IrZrSi2 (space group Cmcm) / DFT (r2SCAN) / colour parameter L* 75 / a* value 0.00 / CIELAB yellow-blue coordinate b* -1 / chroma (C*ab) 1
PdFe2 (space group Fd-3m) / DFT (r2SCAN) / colour parameter L* 78 / a* value -1 / CIELAB yellow-blue coordinate b* -4 / chroma (C*ab) 4
Ni8Ge2As (space group C2/m) / DFT (r2SCAN) / colour parameter L* 78 / a* value 0.00 / CIELAB yellow-blue coordinate b* 9 / chroma (C*ab) 9
Y8SiTe3Se3 (space group R-3m) / r2SCAN+rVV10 / colour parameter L* 64 / a* value 5 / CIELAB yellow-blue coordinate b* 10 / chroma (C*ab) 11